DFT results

1. Cl$_{4}$MoOTl in C2, monoclinic, biaxially strained by -1.5% in the (100) plane: rVV10 V/N 23.6 Å^3/atom